When the band of the rock of SiH2 bonded to C and Ge (mixed with the rock of CH3 bonded to Si; one mode per cell) at the reacting site after the step SiH3CH3(g) → SiH2CH3* + H* (at the two atoms of one dimer (bare Ge and bare Ge)) on clean Ge(001)-(2×1) surface (computational cell 2.6 nm² in area) is calculated with r2SCAN+rVV10 (remark: the product may have lower forms), the ω$_{harm}$ is 445 cm⁻¹ and the ω$_{harm}$ (D in place of H) is 334 cm⁻¹.

When the band of the antisymmetric deformation of CH3 bonded to Si (4 modes per cell) at the reacting site after the step O-H* + O-SiMe2(NMe2)* → (O)2SiMe2* + HNMe2 (earlier: SiMe2(NMe2)2 binds at O-H and loses NMe2 as HNMe2) on hydroxylated (0001) surface of α-Al$_2$O$_3$ at a bridging OH coverage of 15.3 nm⁻² (computational cell 1.4 nm² in area) is calculated with rev-vdW-DF2 (remark: such values missed their lab check in r2SCAN+rVV10; the product may have lower forms), the ω$_{harm}$ (intensity-weighted mean) is 1397 cm⁻¹.

When the band of the skeletal bend at CH bonded to two C and Ru (mixed with the bend of CH bonded to two C and Ru; the 2nd highest in wavenumber of 4 such; one mode per cell) at the reacting site after the step RuCp2 → C10H9Ru* + H* (RuCp2 dissociates at a C-H bond of a ring) on bare Ru(0001) (1.0 nm² cell) is calculated with PBEsol (remark: such values missed their lab check in r2SCAN+rVV10; the product may have lower forms), the ω$_{harm}$ is 774 cm⁻¹.

We ran r2SCAN+rVV10 on the band of the Si-O stretch of OH bonded to Si (mixed with the bend of OH bonded to Si; motion of the slab's own bonds; 10 modes per cell) at the reacting site before the step O-H* + HfCp2Cl2 → O-Hf(C5H5)2Cl* + HCl on α-cristobalite SiO$_2$(101) with a single-silanol density of 4.9 nm⁻² (computational cell 1.6 nm² in area) (remark: such values missed their lab check in r2SCAN+rVV10) and found that its ω$_{harm}$ (intensity-weighted mean) is 922 cm⁻¹ and its ω$_{harm}$ (D in place of H) is 879 cm⁻¹.

We ran rev-vdW-DF2 on the band of the C-H stretch of CH3 bonded to Mo and Si (the lower in wavenumber of 2 such; 2 modes per cell) at the reacting site before the step Cl* + SiMe3* → SiMe3Cl (earlier: SiMe3Cl dissociates at its bond to Cl) on bare Mo(110) (1.1 nm² cell) (remark: such values missed their lab check in r2SCAN+rVV10) and found that its ω$_{harm}$ (intensity-weighted mean) is 2522 cm⁻¹.

We ran PBEsol on the band of the Ga-O stretch of OH bonded to Ga and Mo (one mode per cell) at the reacting site before the step O-MoO2Cl* + H2O → O-MoO2(OH)* + HCl (earlier: MoO2Cl2 binds at O-H and loses Cl as HCl) on amorphous InGaZnO$_4$ with 6.9 OH/nm² (computational cell 1.2 nm² in area) (remark: such values missed their lab check in r2SCAN+rVV10; one small patch, and a learned potential made the glass) and found that its ω$_{harm}$ is 568 cm⁻¹.

We ran rev-vdW-DF2 on the band of the scissor of NH2 bonded to Si (the higher in wavenumber of 2 such; one mode per cell) at the reacting site after the step Ru(chd)(CO)3 → Ru(chd)(CO)2* + CO (chd = 1,3-cyclohexadiene) on β-Si3N4(0001) with 6.0 NH2 and 6.0 NH per nm² (1.5 nm² cell) (remark: such values missed their lab check in r2SCAN+rVV10; the product may have lower forms) and found that its ω$_{harm}$ is 1523 cm⁻¹.

When the band of the bend of OH bonded to three La (mixed with the antisymmetric La-O stretch of OH bonded to three La; the 5th highest in wavenumber of 6 such; 6 modes per cell) on hydroxylated hexagonal La$_2$O$_3$(0001) at a coverage of 10.0 OH per nm² (computational cell 1.2 nm² in area) is calculated with r2SCAN+rVV10 (remark: such values missed their lab check in r2SCAN+rVV10; one of several forms of this termination), the ω$_{harm}$ (intensity-weighted mean) is 515 cm⁻¹ and the ω$_{harm}$ (D in place of H) is 406 cm⁻¹.

When the band of the Hf-O stretch of OH bonded to Hf and Ru (one mode per cell) at the reacting site after the step O-H* + Ru(EtCp)(dmpd) → O-Ru(EtCp)* + Hdmpd (dmpd = 2,4-dimethylpentadienyl) on hydroxylated m-HfO$_2$($\bar{1}$11) surface (OH coverage: 2.3 nm⁻² terminal, 2.3 nm⁻² bridging) (computational cell 1.3 nm² in area) is calculated with rev-vdW-DF2 (remark: such values missed their lab check in r2SCAN+rVV10; the product may have lower forms), the ω$_{harm}$ is 506 cm⁻¹.

We ran RPBE at r2SCAN's lattice on a N interstitial defect (N$_{i}$) in cubic diamond (C) (charge -1, C2v symmetry, local vibrational mode: the highest of 2, mainly a stretch of C-N) and found that its harmonic vibrational wavenumber is 1842 cm⁻¹.

We ran PBEsol on the band of the symmetric Ti-F stretch of F bonded to three Ti (the higher in wavenumber of 2 such; one mode per cell) on TiN(111), with a full layer of F in the places of the next N (computational cell 0.9 nm² in area) (remark: such values missed their lab check in r2SCAN+rVV10; an idealized termination) and found that its ω$_{harm}$ is 498 cm⁻¹.

We ran HSE06 at r2SCAN's lattice on B on Ga's site next to P on N's site in wurtzite GaN [P63mc] (charge 0, Cs symmetry, local vibrational mode: the highest of 7) and found that its harmonic vibrational wavenumber is 858 cm⁻¹.

We ran r2SCAN+rVV10 on the band of the Si-H stretch of SiH bonded to three Si (4 modes per cell) beside the reacting site before the step BCl3(g) → BCl2* + Cl* (at two bonded surface atoms (bare Si and bare Si)) on otherwise H-terminated Si(110) (computational cell 1.3 nm² in area) and found that its ω$_{harm}$ (intensity-weighted mean) is 2144 cm⁻¹, its anharmonic frequency (Morse estimate) is 2064 cm⁻¹ and its ω$_{harm}$ (D in place of H) is 1542 cm⁻¹.

When a Si–vacancy defect pair (Si$_{Y}$–V$_{O}$) in cubic Y$_2$O$_3$ (charge -1, C1 symmetry, local vibrational mode: the 2nd highest of 2) is calculated with r2SCAN (remark: its lab check passed, but had no case like this), the harmonic vibrational wavenumber is 700 cm⁻¹ and the wavenumber ν̃ in the harmonic approximation (Si-30 replacing Si-28 on the defect's Si site) is 695 cm⁻¹.

When Al on Zn's site next to P on Te's site in ZnTe [F-43m] (charge 0, C3v symmetry, local vibrational mode: the 5th highest of 6 found about its light atoms, mostly of atoms other than the defect's P and Al, in a phonon gap) is calculated with r2SCAN (remark: its lab check passed, but had no case like this; the defect has a further local mode, which wasn't calculated; further local modes may be missing), the harmonic vibrational wavenumber is 149 cm⁻¹.

When the band of the antisymmetric Hf-N stretch of NH2 bonded to Hf (mixed with the torsion of NH2 bonded to Al; wag of NH2 bonded to Al; one mode per cell) at the reacting site after the step N-H* + N-Hf(NH2)3* → (N)2Hf(NH2)2* + NH3 (earlier: HfCl4 binds at N-H and loses Cl as HCl, then NH3 replaces the grafted group's Cl with NH2, releasing HCl (three times)) on AlN(10$\bar{1}$0) with all Al on-top sites singly occupied by NH$_2$ and all N on-top sites by H (computational cell 0.9 nm² in area) is calculated with r2SCAN+rVV10 (remark: the product may have lower forms), the ω$_{harm}$ is 587 cm⁻¹.